Compound, Space group, Case, Method, Remark, Result
intermetallic V4MnIr5, #123, -, r2SCAN, -, net magnetic moment μ 0.75 Bohr magnetons per atom
intermetallic Ta5CrMn6, #71, -, PBEsol, -, mean atomic volume 13.5 Å^3/atom
niobium tantalum carbide NbTa3C2, #12, -, r2SCAN, -, E_form -0.70 eV per atom
Cd3ZnS2Te2, P3m1, -, Stillinger-Weber (force field), -, B_0 54 GPa
Nb12InAl3, Pmmm, +0.75% uniaxial strain along [010], PBEsol, -, ΔE vs. the undeformed cell 0.300 meV per atom; longitudinal stress in uniaxial tension (+) or compression (−) 1.482 GPa
gold indium antimonide AuInSb, #107, -, LDA, -, density of states within about 0.2 eV of the Fermi energy 0.465 states/eV per atom; mean Fermi velocity ⟨v_F⟩ 8.020 10⁵ m/s
lithium lutetium oxide LiLuO2, #141, (110)-plane biaxial strain: +1.5%, AM05, -, average electron effective mass 0.42 m0
intermetallic NbW6Al, #123, -, r2SCAN, -, lattice parameter a 4.486 Å; length of lattice vector c 6.373 Å; crystal density 15.83 g cm⁻³; average nearest-neighbour interatomic distance 2.747 Å; shortest Nb–neighbor distance in the first coordination shell 2.742 Å; d_max from Nb to its first coordination shell 2.742 Å
AlB2N3, #176, -, r²SCAN+SOC, -, directional harmonic mean hole mass ⟨1/m_h*⟩⁻¹ 1.253 m0
C16H6F4N2O2, #14, at 4 GPa, optPBE-vdW, doubtful, directional harmonic mean hole mass ⟨1/m_h*⟩⁻¹ 3.177 m0
TaSn2S2Se4, #8, -, r2SCAN, doubtful: it includes the strain energy of another functional's geometry, E_form -0.62 eV per atom
CuMoF6, R-3, -, GAM, -, density of states within about 0.2 eV of the Fermi energy 0.812 states/eV per atom; spin polarization ratio near the Fermi energy 100 %; largest atomic spin magnetic moment 1.228 Bohr magnetons
WMo3S6Se2, Imm2, +3.6% shear strain between [001] and [100], GFN1-xTB (tight binding), doubtful: it relaxed to a cell whose proportions differ from the given one's by over 8%, average electron effective mass 0.83 m0
intermetallic Sc3Fe2Cu6Ni, #166, -, PBEsol, -, E_form -0.15 eV per atom
HBr (hydrogen bromide), #107, -, r²SCAN+D3(BJ), -, E − E(Cmc21) 33.41 meV per atom
Al2B4As3PSb2, #8, uniaxial strain ε = -1.5% along [010], r2SCAN, -, calculated band-gap energy 0.55 eV
AlPS2Se2, #1, -, TASK, doubtful, directional harmonic mean hole mass ⟨1/m_h*⟩⁻¹ 0.927 m0
D019 WCo3, -, (10-10)-plane biaxial strain: +0.8%, HSE06, -, density of states within about 0.2 eV of the Fermi energy 0.259 states/eV per atom; spin polarization ratio near the Fermi energy -9.63 %; largest atomic spin magnetic moment 1.278 Bohr magnetons
orthorhombic CaZrO3, Pnma, +2.4% biaxial strain in the (010) plane, r2SCAN, -, ΔE vs. the undeformed cell 15.34 meV per atom; mean in-plane normal stress in the tension-positive convention 7.918 GPa
Y3SiN, Cmcm, -, PBEsol, -, E_form -1.10 eV per atom
In2Al2PAs3, #65, -, PBEsol, -, calculated band-gap energy 0.00 eV
TlIF6, #166, -, SevenNet-l3i5 (machine-learned potential), -, mean atomic volume 19.3 Å^3/atom
Li6WO6, R-3, on the lattice of Li6UO6, r2SCAN, without LO-TO splitting, highest-frequency Γ mode without LO–TO splitting 749 cm⁻¹
Ge2HgS2Te, P-3m1, at 4.5 GPa, HSE06, doubtful, calculated band-gap energy 0.24 eV
Ho2CN2O2, P-3m1, at 5 GPa, r2SCAN, -, directional harmonic mean hole mass ⟨1/m_h*⟩⁻¹ 2.319 m0; largest atomic spin magnetic moment 3.902 Bohr magnetons
LuCuSb2, P4/nmm, -, HSE06, -, mean atomic volume 22.1 Å^3/atom
intermetallic HfAg5, #123, -, MACE-MPA-0 (machine-learned potential), -, modulus of rigidity (Hill average) 21.62 GPa; Hill-averaged Young's modulus 59.89 GPa; elastic stiffness coefficient c11 110.1 GPa; elastic stiffness coefficient c12 61.48 GPa; elastic stiffness coefficient c13 87.40 GPa; elastic stiffness coefficient c33 100.2 GPa
Cu2Te (dicopper telluride), #12, -, LDA, -, mean atomic volume 17.7 Å^3/atom
Mo3PbO8, Immm, -, vdW-DF-C09, -, calculated band-gap energy 0.00 eV
vanadium germanide V5Ge, #65, -, LDA, -, density of states within about 0.2 eV of the Fermi energy 0.978 states/eV per atom
tungsten molybdenum oxide WMoO6, -, atomically thin sheet, HSE06, -, calculated band-gap energy 2.45 eV
MnRu2Co3, C2/m, -, HSE06, doubtful: it includes the strain energy of another functional's geometry, E_form 0.21 eV per atom